Computed values

compound	symmetry	theory	bulk modulus [GPa]
Sr3Au2Sn4	C2/m, No. 12	PBEsol	50
Pt12Sn3Pb	Im-3m, No. 229	PET-OMAD-S (machine-learned potential)	199
ZnIn2Se2S2	Cmm2, No. 35	PET-OMat-S (machine-learned potential)	37
Mn4PdPtNi6	C2/m, No. 12	MACE-MPA-0 (machine-learned potential)	153